Simulation summary

Calculations on orthorhombic ordered Mg0.75Zn0.25O (space group Amm2, no. 38) with PW91 yield an atomic volume of 13 Å^3/atom.